When B on Si's site next to F on O's site in Si2N2O (Cmc21) (charge 0, atom: Si with 1 F at 1.61 Å and 3 N at 1.70 to 1.71 Å, 1.6 Å from the defect) is calculated with r²SCAN ΔSCF (remark: such values missed their lab check; the frozen core may make Si's shifts 10 to 20% too large), the binding-energy shift of the Si 2p photoemission peak from its position in the defect-free material is 0.26 eV, the initial-state contribution to the Si 2p core-level shift relative to the perfect crystal is 0.17 eV and the screening contribution to the Si 2p binding-energy shift with respect to the pristine crystal is 0.09 eV. We ran scalar-relativistic r²SCAN on the Se–Rb pair (neutral atoms, isolated) (lowest state found, φ defined by V(r) = (Z_1Z_2e²/4πε_0r)φ(r)) (remark: not checked against measurements) and found that its Coulomb screening function at an internuclear distance of 1.3 Å is 0.00362, its Coulomb screening function at an internuclear distance of 1.4 Å is 0.00263, its Coulomb screening function at an internuclear distance of 1.5 Å is 0.00193, its Coulomb screening function at an internuclear distance of 1.6 Å is 0.00141, its Coulomb screening function at an internuclear distance of 1.8 Å is 0.000691 and its Coulomb screening function at an internuclear distance of 2 Å is 0.000247. When an unsupported 2.4-nm-thick nanosheet with (110) faces, made of cobalt aluminide (Pm-3m) (number of atomic layers: 12, T: 300 K, transport axis: [001]) is calculated with r²SCAN on rescaled PBEsol geometries (remark: not checked against measurements), the ballistic conductance per unit width is 14.9 G₀/nm, the Sharvin conductance per unit area is 0.483 ×10¹⁵ S/m², the ballistic conductance per unit area normalised by its bulk value is 1.16 and the (σ/τ)/(σ/τ)_bulk at equal constant τ is 0.885. We ran rev-vdW-DF2 on W(110) with adsorbed CO and no other surface species or termination layer (coverage 0.88 × 10¹⁴ cm⁻², molecular state) (remark: the same calculation in r2SCAN+rVV10 missed its lab check) and found that its ΔE_ads (negative means binding) is -2.05 eV. When oxygen vacancy occupied by one hydrogen atom in low-density amorphous InGaZnO₄ (ρ = 5.53 g/cm³) (q = 0, d(H–Zn) = 1.60 Å, d(H–In) = 2.01 Å, d_min(H···O) = 2.81 Å) is calculated with r²SCAN (remark: a learned potential made the glass), the q_Bader(H) is -0.36 e. When H atom adsorbed on Mo(110) at an O precoverage of 14.3 nm⁻² (lateral cell area: 1.12 nm²) is calculated with optB88-vdW//rev-vdW-DF2 (remark: the same calculation in rev-vdW-DF2 missed its lab check on clean surfaces; the layer rearranges into a higher form than its reference, and a lower one may exist; an adsorbed atom has sunk below the surface; the search may have missed a lower arrangement of the layer), the H₂(g)-referenced formation energy is 1.03 eV and the change in adsorption energy relative to the clean surface (positive = weaker binding) is 1.71 eV. When an O atom (bonded to 3 Ga at 1.86 to 1.97 Å) in amorphous oxide of In and Ga in the atomic ratio 1:5 (quenched structure 1, no defects) is calculated with r²SCAN (remark: such values missed their lab check; a learned potential made the glass), the C_Q(¹⁷O) is 6.73 MHz and the asymmetry parameter of the nuclear quadrupole interaction is 0.47. We ran r²SCAN+rVV10 on a surface O atom (bonded to H and Zn, and to Al of the adsorbate; 0.7 Å above the adsorbate-free surface's top heavy atom) beside the adsorbed product of the step O-H* + AlCl3 → O-AlCl2* + HCl on hydroxylated wz-ZnO(0001) (5.6 μ-OH nm⁻²) (0.92 nm⁻² coverage) (remark: the slab has an unscreened polarization field; the product may have lower forms) and found that its oxygen–hydrogen bond length is 0.96 angstrom, its oxygen–zinc bond length is 2.04 angstrom and its length of the O-Al bond to the adsorbed species is 1.78 angstrom. When the polar Pca2₁ phase of HfO₂ with 6.25 cat.% Yb and compensating vacancies on 1.56% of O sites (fully relaxed, one Hf₃₀Yb₂O₆₃ SQS, uniform switching through the tetragonal P4_2/nmc structure) is calculated with HSE06 on r²SCAN+rVV10 geometries (remark: the tetragonal structure is distorted; 4f levels left out), the calculated band gap Eg (at the transition state) is 5.57 eV. When oxygen vacancy near the a-ZrO₂/a-Al₂O₃ interface (distance to interface 2 = 5.6 Å, in a-ZrO₂, Zr coordination number 3) is calculated with HSE (remark: one site in one model; a nearby site is lower; a lower state of another sort isn't counted; this method missed its lab check; includes rebonding), the unrelaxed trap level (+1 → 0, initial-state geometry) above the valence band top of amorphous ZrO₂ is 4.84 eV, the energy gained by relaxing the defect in charge state 0 from the geometry of charge state +1 is 1.09 eV, the unrelaxed trap level (0 → +1, initial-state geometry) above the valence band top of amorphous ZrO₂ is 2.58 eV, the energy gained by relaxing the defect in charge state +1 from the geometry of charge state 0 is 1.17 eV and the total mass-weighted displacement, +1/0 is 10.3 amu^½ Å. We ran r²SCAN+rVV10 on the reaction Si-F + HF → Si-F + HF of one molecule with one Si-F bond in 7 at.% F-doped silica glass (SiOF) modeled as Si₃₆F₈O₆₈ (mean from a sample of 3 typical bonds) (remark: barely checked against measurements; the glass is a bond-switching model; probably about 0.2 eV too low, to judge by coupled cluster on molecules) and found that its TS energy (relative to the isolated molecule and bare glass) is 1.11 eV and its transition-state energy above the molecule's lowest state beside the bond is 1.57 eV. We ran r²SCAN on HSE06 geometries on a vacant silicon site (Va_Si) in alpha-quartz silicon dioxide (P3₂21) (charge -3, spin 1/2, about C1 symmetry, nucleus: O with 2 Si at 1.58 to 1.82 Å, part of the defect, 2.97 Å from the atom with the most spin) (remark: HSE06, which gave the structure, may spread the hole too far; in a test radical the isotropic part was over 25% off the all-electron value) and found that its a_iso(¹⁷O) is 0.84 MHz and its ¹⁷O dipolar hyperfine coupling T (A∥ = a_iso + 2T) is -0.20 MHz. When the gas-phase dissociation ZrCl3(OMe)⁻ → ZrCl2(OMe)⁻ + Cl is calculated with ωB97M-V//ωB97X-D3(BJ) (remark: not checked against measurements), the reaction energy for dissociation at 0 K is 5.07 eV. We ran transition-state theory with Eckart tunneling on r²SCAN-D4//ωB97X-D3(BJ) on the insertion reaction SnCl₄ + SiCl₂ → Sn(SiCl₃)Cl₃ in the gas phase (remark: the same calculation in ωB97M-V missed its lab check on rates; overstated, as the saddle lies below the reactants; may be far slower at low pressure) and found that its log10(k∞/cm³ molecule⁻¹ s⁻¹) at 100 °C is -11.7, its log10(k∞/cm³ molecule⁻¹ s⁻¹) at 200 °C is -12.4, its log10(k∞/cm³ molecule⁻¹ s⁻¹) at 300 °C is -12.8 and its log10(k∞/cm³ molecule⁻¹ s⁻¹) at 400 °C is -13.0. When the Σ53 (720)[001] symmetric tilt grain boundary in fcc Cu is calculated with RPBE (remark: not checked against measurements), the W_sep is 1.93 J m⁻². We ran r²SCAN-D4/SMD//B3LYP-D4 with 12 explicit outer waters on the aqueous half-reaction [MoO2F4]²⁻ + H⁺ + e⁻ ⇌ [MoOF4(OH)]²⁻ (remark: the method's mean absolute error on like measurements is 0.30 V) and found that its standard reduction potential vs. SHE is -0.13 V. When (cyclopentadienyl)tris(dimethylamido)hafnium adsorbed on a full inhibitor layer of methanesulfonic acid (bound by MeSO3H → CH3SO3* + ½ H2; 5.7 per nm²), less one molecule per cell, on bare (0001) face of ruthenium (slab cell with a surface area of 1.57 nm²) is calculated with transition-state theory on r²SCAN+rVV10 (remark: not checked against measurements; with estimated vibrations), the decadic logarithm of the molecular desorption rate constant in s⁻¹ at 150 °C is 11.9. We ran ωB97M-V//ωB97X-D3(BJ) on the gas-phase dissociative electron attachment e⁻ + ZnMe(OAc) → Zn(OAc)⁻ (rearranged) + CH3 (remark: not checked against measurements) and found that its thermochemical threshold at 0 K is 1.37 eV. When 1T-ZrS₂ (monolayer, free-standing), defect: H adatom is calculated with HSE (remark: depends on the cell's size; not checked against measurements), the binding energy of the free neutral atom to the sheet (positive if bound) is 1.39 eV. When a phosphorus-for-nitrogen substitution (P_N) in beta-silicon nitride (P6₃/m) (N site surrounded by 3 Si atoms averaging 1.74 Å away, m_tot(q = -1) = 1 μB, m_tot(q = -2) = 0 μB, q = -1 not in its ground-state configuration) is calculated with HISS (remark: one charge is never the lowest (negative U); such values missed their lab check), the lattice relaxation energy in charge state -1, starting from the relaxed structure of charge state -2 is 1.03 eV, the electron–phonon coupling strength (Huang–Rhys factor) in charge state -1, from the geometry of charge state -2 is 24, the energy of the effective phonon mode at charge -1, 1D configuration coordinate for the -1/-2 transition is 36 meV, the lattice relaxation energy in charge state -2, starting from the relaxed structure of charge state -1 is 1.16 eV, the electron–phonon coupling strength (Huang–Rhys factor) in charge state -2, from the geometry of charge state -1 is 24 and the energy of the effective phonon mode at charge -2, 1D configuration coordinate for the -1/-2 transition is 42 meV. We ran scalar-relativistic ωB97M-V on the Pd–Hf pair (neutral atoms, isolated) (state: lowest found, energy reference: free atoms) (remark: not checked against measurements; lacks spin-orbit coupling, which matters here) and found that its interaction energy at a separation of 1.8 Å is 1.916 eV, its interaction energy at a separation of 2 Å is -1.114 eV and its interaction energy at a separation of 2.2 Å is -2.050 eV. When an In atom (with a share of the trapped electrons; neighbours O at 2.10, 2.19, 2.30, 2.37 and 2.59 Å; nearest metal In at 2.90 Å; 1.7 Å from the defect) at an O vacancy (charge 0; the missing O was bonded to 2 In and 1 Ga; nearest metals In at 1.7 Å, In at 1.8 Å, Ga at 2.2 Å, In at 3.6 Å and Zn at 3.8 Å) in amorphous In-Ga-Zn oxide (In:Ga:Zn = 10:1:1) is calculated with r²SCAN (remark: not checked against measurements; a learned potential made the glass; it may ionize in a larger cell; with the core hole its sign may differ), the initial-state chemical shift of the In 1s binding energy from its mean in the defect-free film is 0.15 eV and the initial-state ΔBE(In 1s) vs. the same atom without the defect is 0.50 eV. We ran rev-vdW-DF2 on solid Mo4F20 (molecular crystal, space group C2/m, 1 formula unit per primitive cell) and found that its dens. is 3.592 g/cc and its lattice parameter (unique axis) is 14.310 angstrom. We ran HSE06 ΔSCF on r²SCAN geometries on an antimony-for-hafnium substitution (Sb_Hf) in zircon-type hafnium orthosilicate (charge +1, atom: Hf with 8 O at 2.10 to 2.31 Å, 3.6 Å from the defect) (remark: such values missed their lab check, which had only other elements; the frozen core may make Hf's shifts 10 to 20% too large) and found that its binding-energy shift of the Hf 4f photoemission peak from its position in the defect-free material is 0.28 eV.